DFT results

the reaction Ti(CH3)2* + H* → Ti(CH3)* + CH4* on Al-terminated Al3Ti(110) / harmonic transition-state theory on optB88-vdW//rev-vdW-DF2 (remark: the same calculation in rev-vdW-DF2 missed its lab check on barriers; the saddle is only one stage's, and another may be higher; DFT didn't follow the whole path) / log10 of the site-normalized backward rate constant in s⁻¹ at unit coverages, 300 °C: 6.2
the reaction Al(CH3)2* + WOF4* → Al(CH3)2F* + WOF3* on W(110) / harmonic transition-state theory on rev-vdW-DF2 (remark: this method missed its lab check on barriers; a bond is so stretched that an adsorbate may be little more than its pieces; only an estimate, as no saddle converged) / log10 of the site-normalized backward rate constant in s⁻¹ at unit coverages, 300 °C: 1.8
the reaction CH4* → CH3* + H* on Rh(111) precovered with 7.9 CH3 per nm², 1.01 nm² cell / harmonic transition-state theory on rev-vdW-DF2 (remark: this method missed its lab check on clean surfaces' barriers; the layer rearranges into a higher form than its reference, and a lower one may exist; the barrier may be too high, as the path starts above the reactants' lowest state; the search may have missed a lower arrangement of the layer) / log10 of the site-normalized backward rate constant in s⁻¹ at unit coverages, 300 °C: 10.5
the reaction SiF2I2* → SiFI2* + F* on Si-terminated NiSi2(111) / harmonic transition-state theory on RPBE//rev-vdW-DF2 (remark: only an estimate, as no saddle converged) / log10 of the site-normalized backward rate constant in s⁻¹ at unit coverages, 300 °C: -0.5 / reactive sticking coefficient at 300 °C (log10): -13.5
the reaction cyclo[CH(CH2CH3)CH2CH2CH2CH2CH2]* → cyclo[C(CH2CH3)CH2CH2CH2CH2CH2]* + H* on Ru(0001) / harmonic transition-state theory on RPBE//rev-vdW-DF2 / log10 of the site-normalized backward rate constant in s⁻¹ at unit coverages, 300 °C: 7.9 / reactive sticking coefficient at 300 °C (log10): -18.7
Cl transfer from TiCpCl3* to AlH2* giving TiCpCl2* and AlH2Cl* on Al-terminated γ-TiAl(110) / harmonic transition-state theory on RPBE//rev-vdW-DF2 (remark: a bond is so stretched that an adsorbate may be little more than its pieces; may include the slab's own magnetism) / log10 of the site-normalized backward rate constant in s⁻¹ at unit coverages, 300 °C: 2.4
SiH3Cl* → SiH2Cl* + H* on Si-terminated CoSi2(111) with 16.1 Si/nm² preadsorbed, simulation cell of 1.12 nm² in the surface plane / harmonic transition-state theory on RPBE//rev-vdW-DF2 (remark: DFT didn't follow the whole path) / log10 of the site-normalized backward rate constant in s⁻¹ at unit coverages, 300 °C: 0.9 / reactive sticking coefficient at 300 °C (log10): -10.1
SiH3CH3(a) → SiH2CH3(a) + H(a) on the Si-terminated (112) face of the tetragonal polymorph of MoSi2 / harmonic transition-state theory on RPBE//rev-vdW-DF2 / log10 of the site-normalized backward rate constant in s⁻¹ at unit coverages, 300 °C: -0.9 / reactive sticking coefficient at 300 °C (log10): -8.5
the reaction AlHBr* → AlBr* + H* on Mo(110) / harmonic transition-state theory on optB88-vdW//rev-vdW-DF2 (remark: the same calculation in rev-vdW-DF2 missed its lab check on barriers) / log10 of the site-normalized backward rate constant in s⁻¹ at unit coverages, 300 °C: 10.4
the reaction CH3C(C)CH3* → CH3C(C)CH2* + H* on Si-terminated TaSi2(10-12) / harmonic transition-state theory on optB88-vdW//rev-vdW-DF2 (remark: the same calculation in rev-vdW-DF2 missed its lab check on barriers; the surface itself rearranges) / log10 of the site-normalized backward rate constant in s⁻¹ at unit coverages, 300 °C: 5.4
reaction NbCp(CO)* → Nb(Cp)* + CO* on Si-terminated NbSi2(10-12) / harmonic transition-state theory on rev-vdW-DF2 (remark: this method missed its lab check on barriers; no saddle, as the path falls straight to the products) / log10 of the site-normalized backward rate constant in s⁻¹ at unit coverages, 300 °C: 7.7
SiF3N(CH3)2* dissociation to SiF2N(CH3)2* + F* on the NiSi(111) surface exposing both Ni and Si / harmonic transition-state theory on RPBE//rev-vdW-DF2 (remark: the saddle is mainly another motion than the bond's breaking) / log10 of the site-normalized backward rate constant in s⁻¹ at unit coverages, 300 °C: -4.9 / reactive sticking coefficient at 300 °C (log10): -16.6
the reaction Al(C2H5)3Cl* + RuCl3* → Al(C2H5)2Cl* + Ru(C2H5)Cl3* on Al-terminated RuAl(100) / harmonic transition-state theory on r²SCAN+rVV10//rev-vdW-DF2 (remark: the same calculation in rev-vdW-DF2 missed its lab check on barriers; close to its periodic image, so may depend on the cell's size; the barrier may be far too high, as the path may not begin at the reactant's lowest pose; only an estimate, as no saddle converged) / log10 of the site-normalized backward rate constant in s⁻¹ at unit coverages, 300 °C: -5.9
the reaction Rh(CH3CH(CH2)CH3)(PF3)2* → Rh(CH3C(CH2)CH3)(PF3)2* + H* on Al/Rh-terminated RhAl(110) / harmonic transition-state theory on optB88-vdW//rev-vdW-DF2 (remark: the same calculation in rev-vdW-DF2 missed its lab check on barriers; a bond is so stretched that an adsorbate may be little more than its pieces; further bonds break past the saddle) / log10 of the site-normalized backward rate constant in s⁻¹ at unit coverages, 300 °C: 5.3
reaction HCl* → Cl* + H* on Si/Ti-terminated C54-TiSi2(131) (axes a < b < c) / harmonic transition-state theory on optB88-vdW//rev-vdW-DF2 (remark: the same calculation in rev-vdW-DF2 missed its lab check on barriers; probably too high; no saddle, as the path falls straight to the products; a reactant or product has no intact minimum) / log10 of the site-normalized backward rate constant in s⁻¹ at unit coverages, 300 °C: -0.1
Mo(NH3)Br* → Mo(NH2)Br* + H* on the Mo/N-terminated β-Mo2N(001) surface / harmonic transition-state theory on optB88-vdW//rev-vdW-DF2 (remark: the same calculation in rev-vdW-DF2 missed its lab check on barriers; the program warned about an electronic state) / log10 of the site-normalized backward rate constant in s⁻¹ at unit coverages, 300 °C: -1.9
the reaction Ir(C2H4)(Cp)* → Ir(C2H4)* + (Cp)* on Ir(211) / harmonic transition-state theory on r²SCAN+rVV10//rev-vdW-DF2 (remark: the same calculation in rev-vdW-DF2 missed its lab check on barriers; no saddle, as the path falls straight to the products) / log10 of the site-normalized backward rate constant in s⁻¹ at unit coverages, 300 °C: 2.7
reaction Cu(hfac)(cod)* + H* → Cu(cod)* + Hhfac* on Al-terminated θ-CuAl2(001), Hhfac: hexafluoroacetylacetone (enol), cod: 1,5-cyclooctadiene, hfac: hexafluoroacetylacetonate / harmonic transition-state theory on RPBE//rev-vdW-DF2 (remark: the barrier may be far too high, as the path may not begin at the reactant's lowest pose; only an estimate, as no saddle converged) / log10 of the site-normalized backward rate constant in s⁻¹ at unit coverages, 300 °C: 0.4
CN* → C* + N* on Co/Si-terminated CoSi(100) / harmonic transition-state theory on RPBE//rev-vdW-DF2 (remark: the surface itself rearranges) / log10 of the site-normalized backward rate constant in s⁻¹ at unit coverages, 300 °C: 4.3
SiH3SiHSiH3 dissociation into SiH3SiH and SiH3 on the Si-terminated (011) surface of IrSi (lattice axes b < a < c) / harmonic transition-state theory on r²SCAN+rVV10//rev-vdW-DF2 (remark: the same calculation in rev-vdW-DF2 missed its lab check on barriers) / log10 of the site-normalized backward rate constant in s⁻¹ at unit coverages, 300 °C: 1.9
AlFI3* dissociation to AlI3* + F* on the IrAl(110) surface exposing both Al and Ir / harmonic transition-state theory on rev-vdW-DF2 (remark: this method missed its lab check on barriers; the barrier may be far too high, as the path may not begin at the reactant's lowest pose; only an estimate, as no saddle converged) / log10 of the site-normalized backward rate constant in s⁻¹ at unit coverages, 300 °C: 4.5
the reaction CH2NCH* → CH2N* + CH* on Si-terminated tetragonal WSi2(112) / harmonic transition-state theory on RPBE//rev-vdW-DF2 (remark: the surface itself rearranges; the barrier may be too low, as DFT didn't follow the whole path) / log10 of the site-normalized backward rate constant in s⁻¹ at unit coverages, 300 °C: -6.6